Cu$_2$CdGeSe$_3$S [Cm, monoclinic], (001) slab by r2SCAN+rVV10 (remark: may be polar) → surface energy per unit area 0.96 J/m^2
MgHgSi$_2$P$_4$ [I-4, tetragonal], (110) slab by r²SCAN → surface energy per unit area 0.81 J/m^2
Pd$_3$S$_8$ [R-3, rhombohedral], (10-11) slab, sites: 1 by RPA, on RPBE's structures (remark: relaxed again to a volume 8% larger than its try's) → E$_{ads}$(H) from the RPA -0.29 eV, E$_{ads}$(O) from the RPA 1.47 eV, adsorption energy difference (H minus O) in the random phase approximation -1.76 eV
BaZnBe$_2$O$_4$ [P-62c, hexagonal] by derived from r2SCAN, and from the RPA on the lowest face (on RPBE's orbitals, with r2SCAN's relaxation) → RPA-based ideal brittle fracture toughness K$_G$ 0.552 MPa √m
Ti3Ni4Si4 [Immm] by r²SCAN → E$_f$ -0.80 eV per atom
Ba$_2$IrO$_3$ [Immm, orthorhombic], (001) slab by r²SCAN → surface energy per unit area 0.55 J/m^2
Ca$_3$Ga$_3$TaSi$_2$O$_{14}$ (CTGS) [P321, trigonal], (10-10) slab by HSE06, as a correction to r2SCAN → HSE06 electron affinity 2.94 eV, HSE06 ionisation potential (IP) 8.79 eV
Ge(TeO3)2 [P21/c] by HSE06+D3 → total magnetic moment per atom 0.00 μB/atom
scheelite strontium tungstate, (001) slab by DD-RSH-CAM, as a correction to r2SCAN+rVV10 → IP (DD-RSH-CAM) 9.55 eV, electron affinity χ calculated with DD-RSH-CAM 1.67 eV
CuAuInAlSe4 [I-4] by HSE06+D3 → total magnetic moment per atom 0.00 μB/atom
Ca$_2$Ti$_3$O$_8$ [C2/m, monoclinic] by r²SCAN → total magnetic moment per atom 0.00 μB/atom
LaSm$_3$O$_6$ [Cm, monoclinic] by HSE06 (remark: 4f levels left out) → theoretical minimum vertical gap between the valence and conduction bands 5.17 eV, theoretical band gap including spin-orbit coupling 5.13 eV